Computed values

slab model of the orthorhombic Pca21 Hf0.5Zr0.5O2 (001) surface (free-standing, 6 cation layers), [001] polar axis, alternating Hf/Zr cation planes, OH⁻ adsorption on the positive face and H⁺ adsorption on the negative face, 3 of each per 53 Å² (1×2) cell by LDA on r²SCAN+rVV10 geometries (remark: not checked against measurements; includes the effect of the field from its faces' net charge) => slab energy in excess of the bulk crystal and free H2O at 0 K, divided by the total area of both surfaces 0.812 J m-2, relative energy (references: bulk monoclinic P21/c and free H2O, 0 K) 267.2 meV per cation
slab model of the orthorhombic Pca21 ZrO2 (111) surface (free-standing, 6 cation layers), uncapped clean surfaces, c-axis polar by one-shot HSE06 on r²SCAN+rVV10 orbitals and geometries (remark: not checked against measurements; includes the effect of the field from its faces' net charge) => surface excess energy per unit area relative to the parent crystal, averaged over both sides 1.270 J m-2, energy with respect to the bulk monoclinic (P21/c) phase 364.7 meV per cation
freestanding (110)-oriented cubic Fm-3m HfO2 thin film with a thickness of 8 cation layers, before adsorption by HSE06 on r²SCAN+rVV10 geometries (remark: not checked against measurements; the film left that phase as it relaxed, and what it became depends on the search) => surface excess energy per unit area relative to the parent crystal, averaged over both sides 1.184 J m-2, energy with respect to the bulk monoclinic (P21/c) phase 568.9 meV per cation, magnitude of the vacuum-level step across the film 0.00 eV